| formula | space group | case | method | remark | result | lab value |
|---|---|---|---|---|---|---|
| tetragonal FePtPdNi | I-4m2 | - | PBEsol | without LO-TO splitting | top zone-centre optical mode 238 cm-1 | - |
| tetragonal MgHfNi2Bi2 | I-42d | - | r2SCAN | - | lowest optical phonon frequency at Γ (imaginary shown as negative) 75.10 cm-1 | - |
| Ag4Hg2Ge2Te3SSe4 | P1 | - | PBEsol | - | Ag2HgGeS2Se2–Ag2HgGeTe2Se2 mixing energy (C2 endmembers as reference) 9.253 meV/atom | - |
| cubic Rh7Co | Fm-3m | - | HSE06 | not the ground state | density of states within about 0.4 eV of the Fermi energy 0.732 states/eV per atom; spin polarisation near the Fermi level -1.56 %; maximum spin magnetic moment on a single atom 2.538 μB | - |
| tetragonal SnS2 (tin disulfide) | I41/amd | - | r²SCAN0 | - | theoretical largest spacing between adjacent energy levels near the Fermi level 2.911 eV; theoretical ε(lowest unoccupied) − ε(highest occupied) 2.911 eV | SnS2 (P-3m1): band gap 2.2 eV (n-type) |
| SrPtAl2 | R-3m | (11-20) surface, 10.8 Å film | r2SCAN | - | E_vac − E_F 3.66 eV | - |
| Hf2VN3 | P-3m1 | neutral Hf-on-V antisite, 24-atom cell | MGGAC | doubtful | density of states within about 0.4 eV of the Fermi energy 0.388 states/eV per atom | - |
| orthorhombic Ca3TaN3 | Cmcm | - | PBEsol | - | K_0 87 GPa | - |
| (10-10)-oriented trigonal MgCd2Zn3S6 surface | P31m | 17.6 Å film | LAK | - | electron affinity χ 3.59 eV | - |
| Pb3S2Se | Immm | (001) surface, 12.7 Å film | r2SCAN | - | surface energy γ 0.34 J/m2 | - |
| monoclinic Hf2SnSe5Te | Cm | ultrathin sheet, 1 layer | rVV10 | - | cleaving energy 0.36 J/m2 | - |
| orthorhombic In2STe2 | Imm2 | - | PET-OMAD-S (machine-learned potential) | - | E_f -0.34 eV atom⁻¹ | - |
| tetragonal MgPd5Bi | P4/mmm | neutral Pd vacancy (10-fold site), 28-atom cell, from the pure elements | r2SCAN | - | E_form 1.10 eV | - |
| CuSiO3 | Pmma | Ge substituting for Cu, 1 in 6 | r²SCAN+rVV10 | not the ground state | total spin magnetic moment of the cell 5 μB; maximum spin magnetic moment on a single atom 0.733 μB | - |
| cubic Al (aluminum) | P4132 | substitutional Zn dopant (site 1 of 2), 1 in 40 | HSE06 | doubtful: it includes the strain energy of another functional's geometry | ΔE_sub 0.18 eV | - |
| orthorhombic WPd2Pt | Fmmm | - | SOGGA | - | density of states within about 0.4 eV of the Fermi energy 0.581 states/eV per atom; WPd3–WPt3 mixing energy (I4/mmm endmembers as reference) -15.90 meV/atom | - |
| orthorhombic TaTe5 | Cmcm | - | rVV10 | - | lowest optical phonon frequency at Γ (imaginary shown as negative) 24.72 cm-1 | - |
| monoclinic ordered MoS0.5Se1.5 | Pm | - | r²SCAN+rVV10 | - | density ρ 6.190 g/cm3; nearest-neighbor distance averaged over all atoms 2.478 angstrom; unit cell dimension a 5.927 angstrom; lattice parameter b 3.260 angstrom; lattice parameter c 6.398 angstrom; lattice angle β of the conventional cell 90.09 ° | - |
| rhombohedral LaHf2Zn9 | R-3m | - | HSEsol | - | density of states within about 0.4 eV of the Fermi energy 0.545 states/eV per atom | - |
| orthorhombic Ti3GeC | Cmcm | - | PBEsol | - | E_f -0.86 eV atom⁻¹ | - |
| (100)-oriented tetragonal Cr8N surface | P42/mnm | 16.5 Å film | LDA | doubtful: it includes the strain energy of another functional's geometry | surface energy γ 3.32 J/m2 | - |
| orthorhombic VBr2I | Cmcm | neutral Br vacancy, 32-atom cell, from the pure elements | SevenNet-0 (machine-learned potential) | doubtful: it includes the strain energy of another functional's geometry | E_form 1.58 eV | - |
| Ag3ZnIn8 | - | (111) surface slab, about 11 Å thick, with Sn for the outermost In | HSE06 | - | density of states within about 0.2 eV of the Fermi energy 0.419 states/eV per atom | - |
| monoclinic CaCu8Zn4 | C2/m | In replacing Zn, 1 in 8 | r2SCAN | - | ΔE_sub 0.58 eV | - |